{"compound": "Co4CdMg2O7", "space_group": "R3m, No. 160", "method": "DFT-PBEsol", "E_form [eV/atom]": -1.27}
{"compound": "SiZr3SnO10", "space_group": "R3m, No. 160", "method": "DFT-HSE06", "remark": "doubtful: it includes the strain energy of another functional's geometry", "E_form [eV/atom]": -2.74}
{"compound": "MgCd3Zn2O6", "space_group": "Cm", "method": "DFT-HSE06", "E_form [eV/atom]": -1.47}
{"compound": "WMo2Ge2", "space_group": "P4/mbm, No. 127", "method": "DFT-r2SCAN", "E_form [eV/atom]": 0.20}